Simulation summary

We ran EAM (force field) on MgTaPd6 (space group P4/mmm) and found that its cell volume per atom is 16.0 Å3/atom.